{"formula": "Na2CaMg(PO4)2", "sg": "P21/c", "xc": "DFT-r2SCAN", "energy offset between the first and second valence bands [eV]": 0.00}
{"formula": "Lu(IO3)F2", "sg": "C2", "xc": "DFT-r2SCAN", "energy offset between the first and second valence bands [eV]": 0.34}